DFT results

Formula; Space group; Case; Functional; Result
K2WO3S; P-1; Sb substituting for S, 1 in 4; HSE06; "lattice constant a 13.11 Å; lattice constant b 6.282 Å; lattice constant c 8.073 Å; mean distance from the doped site to its nearest neighbour 2.650 Å; change in volume per atom 4.697 %"
Al₅GaAs₃Sb₃; Pm; tin-for-aluminum substitution (site 2 of 5), 1 in 20; r²SCAN; "lattice constant a 7.280 Å; lattice constant b 4.218 Å; lattice constant c 10.28 Å; mean distance from the doped site to its 4 nearest neighbours 2.732 Å; change in volume per atom 1.380 %"
W₇V₂; P3̄m1; molybdenum-for-tungsten substitution (next to 1 V and 7 W), 1 in 28; r²SCAN; "lattice constant a 4.421 Å; lattice constant c 8.130 Å; mean distance from the doped site to its 8 nearest neighbours 2.707 Å; change in volume per atom -0.064 %"
Ru₈V; I4/mmm; -; r²SCAN; "lattice constant a 8.044 Å; lattice constant c 3.766 Å; density 11.71 g/cm³; mean distance to the nearest neighbour 2.661 Å; mean distance from Ru to its 12 nearest neighbours 2.674 Å"
Sr2FeO3; Immm; -; r²SCAN; "lattice constant a 3.555 Å; lattice constant b 3.924 Å; lattice constant c 12.92 Å; density 5.143 g/cm³; mean distance to the nearest neighbour 2.166 Å; mean distance from Fe to its 4 nearest neighbours 1.993 Å"
Fe₂K₆O₅; Cm; -; HSE06; "lattice constant a 6.871 Å; lattice constant b 11.47 Å; lattice constant c 6.690 Å"
Cu₄Mg₂Ca; -; (100) surface slab, about 13 Å thick (on the ordered crystal's own axes); PBEsol; "lattice constant a 5.351 Å; lattice constant b 6.569 Å; mean distance to the nearest neighbour 2.534 Å; height between the outermost atoms 11.94 Å"
MgNa₃HP₂O₈; P1̄; germanium-for-phosphorus substitution, 1 in 6; HSE06; "lattice constant a 5.195 Å; lattice constant b 5.256 Å; lattice constant c 6.894 Å; mean distance from the doped site to its 4 nearest neighbours 1.749 Å; change in volume per atom 2.508 %"
SnAg₂SrS₃Se; P1; -; r²SCAN; "lattice constant a 6.346 Å; lattice constant b 6.380 Å; lattice constant c 6.398 Å"
BiGaZn; F4̄3m; -; PBEsol; "lattice constant a 6.560 Å; density 8.097 g/cm³; mean distance to the nearest neighbour 2.840 Å; shortest distance between two atoms 2.840 Å"
Al₂GaZnMg; I4mm; mercury-for-aluminum substitution, 1 in 10; r²SCAN; "lattice constant a 3.999 Å; lattice constant c 11.39 Å; mean distance from the doped site to its 8 nearest neighbours 2.770 Å; change in volume per atom 1.292 %"
wurtzite InAs; -; palladium-for-indium substitution, 12.5% Pd; r²SCAN; "lattice constant a 4.267 Å; lattice constant c 7.027 Å; mean distance from the doped site to its 4 nearest neighbours 2.452 Å; change in volume per atom -2.917 %"